{"compound": "Ti4NiGe3", "space_group": "I4/mcm, tetragonal", "system": "(101) face, 11.0 Å thin film", "method": "HISS", "remark": "doubtful", "work function [eV]": 3.96}